Computed values

Formula	System	Functional	Remark	Result
amorphous InGaZnO₄	In atom (bonded to 7 O; 2.75 Å from the defect) at interstitial H (charge +1; as a hydroxyl; nearest metals Zn at 2.2 Å, Zn at 2.4 Å, Zn at 2.7 Å, In at 2.7 Å and In at 2.9 Å)	LAK on r2SCAN geometries	such values missed their lab check, which had only other elements; a learned potential made the glass	nuclear quadrupole interaction constant C_Q(¹¹⁵In) -228 MHz
amorphous In-Zn oxide (In:Zn = 1:5)	O atom (neighbours Zn at 1.97 Å (which has 4 O), In at 2.13 Å (4 O), Zn at 2.23 Å (5 O), In at 2.23 Å (4 O); 2.23 Å from the defect) at an O vacancy (charge +1; the missing O was bonded to 3 In; nearest metals In at 2.0 Å, In at 2.0 Å, In at 2.2 Å, Zn at 3.2 Å and Zn at 3.2 Å)	LAK on r2SCAN geometries	not checked against measurements; a learned potential made the glass; it may ionize in a larger cell; this form is never the stable one in HSE06	¹⁷O Fermi contact term -61.7 MHz; smallest-magnitude principal component of the oxygen-17 hyperfine interaction -50.2 MHz; ¹⁷O hyperfine tensor eigenvalue of second-largest magnitude -50.9 MHz; oxygen-17 principal hyperfine parameter A of largest magnitude -84.0 MHz
bare (-111) surface of monoclinic ZrO₂	O atom (in C5HF6O2; bonded to C, and to Zr of the surface; one of 2 alike) of reacted hexafluoroacetylacetone (enol) (split into C5HF6O2 (on Zr) and H (on O)), at a coverage of 0.75/nm²	r2SCAN ΔSCF on r2SCAN+rVV10 geometries	its lab check passed, but had no case like this; other products may be lower	O 1s XPS peak position on a binding-energy scale zeroed at the adsorbate-free surface's vacuum level and calibrated with one measured line 537.44 eV; O 1s CLS relative to the substrate component 2.29 eV; ΔBE_initial(O 1s) vs. substrate peak 1.46 eV; relaxation contribution to the O 1s chemical shift with respect to the substrate peak 0.83 eV
CH₃C-covered Si-terminated C49-TiSi₂(021) surface (cell axes a < c < b)	A = 1.36 nm²	RPBE//rev-vdW-DF2	not checked against measurements; the surface itself rearranges	integral formation energy per adsorbate at 8.8 nm⁻², CH₄(g)/H₂(g) references 3.13 eV; integral formation energy per adsorbate at 11.1 nm⁻², CH₄(g)/H₂(g) references 3.56 eV
OH- and NH-terminated β-Si₃N₄(0001) (6.0 OH/nm², 6.0 NH/nm²)	reaction Ru(acac)2(CO)2 → Ru(acac)2(CO)* + CO (Ru(acac)2(CO)2 = bis(acetylacetonato)dicarbonylruthenium), 1.50 nm² slab cell, gas phase at 10 Pa	transition-state theory on ωB97M-V//r2SCAN+rVV10	r2SCAN+rVV10 missed its lab check on sticking probabilities; a lower path may exist; the saddle may be that of another motion; the slab has a lower form; with estimated vibrations	log10 of the net rate per site in s⁻¹ at 150 °C, ignoring competing reactions -13.0; log10 of the net rate per site in s⁻¹ at 250 °C, ignoring competing reactions -11.0; log10 of the net rate per site in s⁻¹ at 350 °C, ignoring competing reactions -9.7; log10 of the net rate per site in s⁻¹ at 450 °C, ignoring competing reactions -8.6
bare (-111) surface of monoclinic HfO₂	surface Hf atom (bonded to 6 O, and to S of the adsorbate; 1.3 Å below the adsorbate-free surface's top heavy atom) beside reacted H2S (split into SH (on Hf) and H (on O)), at a coverage of 0.76/nm²	r2SCAN+rVV10	other products may be lower	shortest Hf-O bond distance 2.06 Å; longest Hf–O bond 2.27 Å; Hf–S bond length to the adsorbate 2.57 Å
[Ti(C₃H₂O₄)(OH)₃(H₂O)]- in aqueous media	distorted octahedral, singlet, ligand bound by 2 carboxyl O; ligand, in any protonation state: malonate	B3LYP-D4/C-PCM with no outer waters	-	highest harmonic vibrational frequency 3828 cm-1
Ga–P bond cleavage in Ga(OH)₂(H₂O)-PH₂ (a cluster model of GaP) by OH⁻ in aqueous solution	reactants plus 6 explicit H2O, etchant conc. 1 M, hydrolysis route	ωB97M-V/C-PCM//B3LYP-D4	this method missed its lab check; the metal has fewer neighbors than in many solids, so may react far more easily than its film; the metal may hold too few waters; ωB97M-V's barriers on metals are below measured ones	Δ‡G at 25 °C (greatest increase from the reactants or any preceding local minimum) 85.1 kJ/mol; log10(k_Eyring/s⁻¹) per bond at 25 °C with 1 mol/L etchant -2.1
monoclinic Ga₂O₃	substitutional mercury on the gallium site (Hg_Ga), most favourable atomic arrangement for each defect charge	DD-r2SCAN	the supercell may bias an open shell's anisotropy; not checked against measurements	algebraically smallest eigenvalue of P_ij, the elastic dipole tensor, in the 0 charge state (positive if the crystal expands) 10.8 eV; intermediate principal elastic dipole component, charge 0 (sign convention: positive = expansive) 12.2 eV; highest principal component of the elastic dipole tensor, P_max (charge state 0, positive for expansion of the host) 18.8 eV
the gas-phase dissociation AcOtBu → tBu + OAc	parent molecule: tert-butyl acetate	ωB97M-V//ωB97X-D3(BJ)	not checked against measurements	ΔE_diss(0 K) 3.80 eV
Al₂MgO₄ spinel	substitutional germanium on the magnesium site (Ge_Mg), atoms exchanged with reservoirs of the pure elements	rev-vdW-DF2 with HSE06 band edges	not checked against measurements	midgap formation energy 4.12 eV; q minimizing the formation energy E_f(q) at E_F = E_g/2 above the VBM 2 e
polar Pca2₁ phase of ZrO₂ with 6.25 cat.% Y and compensating vacancies on 1.56% of O sites	(111)-oriented film at 0% epitaxial strain, biaxial, one Zr₃₀Y₂O₆₃ special quasirandom structure, uniform switching in which polar layers become spacers and vice versa	r2SCAN	the same calculation in r2SCAN+rVV10 missed its lab check; real films switch at far lower fields	intrinsic E_c from the steepest slope of the path (forward) 7.2 MV/cm; intrinsic coercive field from max. dE/dP along the path, backward switching 5.6 MV/cm
gaseous HfCpCl⁻	doublet, anion of: chloro(cyclopentadienyl)hafnium	ωB97X-D3(BJ)	-	shortest centre–ligand Hf–C bond distance 2.459 Å; center-to-ligand d_max(Hf–C) 2.580 Å; interatomic distance d(Hf-Cl) 2.404 Å; angle at Hf between Cl and the center of the Cp ring 178 °
otherwise hydrogen-terminated Si(110) surface	reaction SiH2Cl2(g) → SiH2Cl* + Cl* (dissociative adsorption) at two bonded surface atoms (bare Ge and bare Ge), surface supercell of 1.25 nm²	r2SCAN+rVV10	this method missed its lab check on barriers	E_a from the adsorbed state 0.37 eV; saddle-point energy relative to the separated reactants -0.01 eV; ΔE‡_rev 1.62 eV; overall activation energy, largest rise from any state to a later one 0.37 eV
an O vacancy in amorphous In-Ga-Zn oxide (In:Ga:Zn = 1:4:1)	174-atom sample no. 5, Fermi level at the conduction band minimum, against ½O2	HSE06	a learned potential made the glass; not checked against measurements	formation energy at the most stable site in charge state +2 2.62 eV; formation energy at the most stable site in charge state 0 2.03 eV
3C-SiC (F-43m) with Bi on 1.56% of the C sites (7.6×10²⁰ cm⁻³)	periodic array of neutral dopants, at the undoped r2SCAN lattice, no spin-orbit coupling	HSE06 on r2SCAN geometries	this method missed its lab check	calculated energy gap change of the dopant-free host with an equal number of excess electrons in a homogeneous neutralizing background -0.034 eV; optical effective mass for the same electron doping modelled by a uniform neutralising background instead of dopants 0.332 m0; unscreened Drude plasma energy with the dopants replaced by jellium at the same free-electron density 1.77 eV
bare W(110)	HfCl4 adsorbed on a full inhibitor layer of p-toluidine (bound by toluidine → C7H8N* + ½ H2; 2.0 per nm²), 1.48 nm² cell, gas at 10 Pa	transition-state theory on rev-vdW-DF2//r2SCAN+rVV10	not checked against measurements; with estimated vibrations	log10 θ_eq of the intact molecule at 250 °C, neglecting reactions -3.6
MoCl₄ adsorbed on the Si-terminated Mo₅Si₃(110) surface	-	r2SCAN+rVV10//rev-vdW-DF2	the same calculation in rev-vdW-DF2 missed its lab check; a bond is so stretched that an adsorbate may be little more than its pieces; some starts fell apart, so it may be short-lived	E_ad (negative = bound) -3.53 eV; E_form (ref. Mo(s), HCl(g), H₂(g)) -4.37 eV
bare Co(0001) slab	tetrakis(dimethylamido)hafnium adsorbed on a full inhibitor layer of (dimethylamino)trimethylsilane (bound by SiMe3(NMe2) → SiC5H14N* + ½ H2; 2.0 per nm²), supercell area of 1.47 nm²	r2SCAN+rVV10	not checked against measurements	energy of molecular adsorption, with negative values meaning bound -0.88 eV
the reaction Ru(Me-amd)2* → Ru(Me-amd)* + Me-amd* on Al-terminated RuAl(100)	Me-amd: N,N'-dimethylacetamidinate	harmonic transition-state theory on optB88-vdW//rev-vdW-DF2	the same calculation in rev-vdW-DF2 missed its lab check on barriers; the saddle has no imaginary mode on a rigid slab; the saddle is mainly another motion than the bond's breaking	log10 of the rate constant of the forward reaction in s⁻¹ at 200 °C 1.8; log10 of the rate constant of the forward reaction in s⁻¹ at 300 °C 4.1; log10 of the rate constant of the forward reaction in s⁻¹ at 400 °C 5.7; lg(k_rev/s⁻¹) at 300 °C, site-normalised, unit coverages 1.2
a 3-atom Ta cluster on monolayer MoS2	-	r2SCAN+rVV10	this method missed its lab check; reactions weren't searched for, so a lower one may exist	energy of the surface-bond-breaking configuration relative to the lowest-energy intact configuration -3.92 eV
the reaction CH3O* → CH3* + O* on N/Ti-terminated TiN(100)	-	rev-vdW-DF2	this method missed its lab check; a structure isn't fully relaxed	activation energy from the adsorbed reactant 2.05 eV
the gas-phase dissociative ionization e⁻ + IrF3 → IrF2⁺ + F + 2 e⁻	-	B2GP-PLYP-D3(BJ)//ωB97X-D3(BJ)	not checked against measurements	thermochemical reaction threshold ΔE(0 K) 13.60 eV
mono-H-terminated Si(111), one H per top-layer Si	etch step (*Si)3SiF + H2O2(g) → (*Si)2SiF(OH) + *Si(OH) (H2O2 breaking the Si-Si back bond), cell area 1.15 nm²	r2SCAN+rVV10	-	length of the new Si-O bond in the product (shorter of two) 1.69 Å; length of the new Si-O bond in the product (longer of two) 1.72 Å